{"formula": "Mo₃Ge on an AlGaAs₂(001) substrate", "xc": "DFT (r2SCAN)", "interface energy E_int [J/m²]": 1.26}
{"formula": "TiSe on a Si(111) substrate", "xc": "DFT (r2SCAN)", "interface energy E_int [J/m²]": 1.12}
{"formula": "RhO₂ on a GaAs(001) substrate", "xc": "DFT (r2SCAN)", "interface energy E_int [J/m²]": -1.96}
{"formula": "TiSi₂ on a Si(001) substrate, with As segregation", "xc": "DFT (r2SCAN)", "interface energy E_int [J/m²]": 1.48}
{"formula": "TiSi₂ on a Si(111) substrate, with Pd segregation", "xc": "DFT (r2SCAN)", "interface energy E_int [J/m²]": 1.00}
{"formula": "YRh2 on c-BN(110)", "xc": "DFT (r2SCAN)", "interface energy E_int [J/m²]": 3.63}
{"formula": "IrSi on a GaSb(001) substrate", "xc": "DFT (r2SCAN)", "interface energy E_int [J/m²]": 1.06}
{"formula": "NbPt₂ on an InP(001) substrate", "xc": "DFT (r2SCAN)", "interface energy E_int [J/m²]": 0.74}
{"formula": "RuO₂ on a 3C-SiC(110) substrate", "xc": "DFT (r2SCAN)", "interface energy E_int [J/m²]": -4.93}
{"formula": "ScP on a Si(001) substrate", "xc": "DFT (r2SCAN)", "interface energy E_int [J/m²]": 1.25}
{"formula": "PtSi on InGaAs2(110)", "xc": "DFT (r2SCAN)", "interface energy E_int [J/m²]": 0.76}
{"formula": "CuTe on a Si(110) substrate", "xc": "DFT (r2SCAN)", "interface energy E_int [J/m²]": 0.92}
{"formula": "Au₂Pb on a Ge(110) substrate", "xc": "DFT (r2SCAN)", "interface energy E_int [J/m²]": 0.51}
{"formula": "HfN on a ZnSe(001) substrate", "xc": "DFT (r2SCAN)", "interface energy E_int [J/m²]": 0.65}
{"formula": "Li on a ZnTe(001) substrate", "xc": "DFT (r2SCAN)", "interface energy E_int [J/m²]": -3.26}
{"formula": "MoIr₃ on a SiGe(001) substrate", "xc": "DFT (r2SCAN)", "interface energy E_int [J/m²]": 0.27}
{"formula": "Hf3Rh5 on GaSb(001)", "xc": "DFT (r2SCAN)", "interface energy E_int [J/m²]": 0.63}
{"formula": "Yb3Si5 on Ge(110)", "xc": "DFT (r2SCAN)", "interface energy E_int [J/m²]": 0.35}
{"formula": "WB₂ on an AlGaN₂(101̄0) substrate", "xc": "DFT (r2SCAN)", "interface energy E_int [J/m²]": 2.04}
{"formula": "Pt₇Cu on an AlGaN₂(0001) substrate", "xc": "DFT (r2SCAN)", "interface energy E_int [J/m²]": -0.12}
{"formula": "Ca₅Si₃ on a Si(001) substrate, with Pt segregation", "xc": "DFT (r2SCAN)", "interface energy E_int [J/m²]": -0.03}
{"formula": "SrSi on Ge(110)", "xc": "DFT (r2SCAN)", "interface energy E_int [J/m²]": 0.08}
{"formula": "Pd on a GaAs(110) substrate", "xc": "DFT (r2SCAN)", "interface energy E_int [J/m²]": -1.61}
{"formula": "PtGa2 on 3C-SiC(001)", "xc": "DFT (r2SCAN)", "interface energy E_int [J/m²]": 0.97}